Simulation summary

- unsupported (100) nanosheet comprising 6 cationic layers of antipolar Pbca-Hf0.5Zr0.5O2, indexed on a 10.0 × 5.2 × 5.1 Å cell, Hf and Zr in alternate planes, with 2 × (O added as a peroxide) on each face per 27 Å² cell: PBEsol on r2SCAN+rVV10 geometries (remark: not checked against measurements) surface energy σ (mean of both faces, relative to the crystal and free O2 at 0 K) 1.9 J/m², ΔE vs. bulk m-phase (P21/c) and free O2 at 0 K 558.6 meV per cation, total energy of the corresponding bulk phase relative to the bulk m-phase (P21/c) 40.9 meV per cation, magnitude of the vacuum-level step across the film 0.01 eV